[r²SCAN] Si2CN4 in Aea2, interstitial Cr: distance from the Cr atom to its nearest neighbour, N (charge +3) = 2.05 Å, distance from the Cr atom to its nearest neighbour, N (charge +2) = 2.11 Å, distance from the Cr atom to its nearest neighbour, N (charge 0) = 2.00 Å, distance from the Cr atom to its nearest neighbour, C (charge -1) = 2.02 Å, distance from the Cr atom to its nearest neighbour, C (charge -2) = 1.95 Å, distance from the Cr atom to its nearest neighbour, C (charge -3) = 2.02 Å